[DFT (r2SCAN)] MgAg2TiSe4 (space group I-4): reciprocal of the direction-averaged inverse hole effective mass = 1.000 m_0, Voigt–Reuss–Hill shear modulus = 10.85 GPa, E_Hill = 30.43 GPa, stiffness matrix element C11 = 63.75 GPa, stiffness matrix element C12 = 46.23 GPa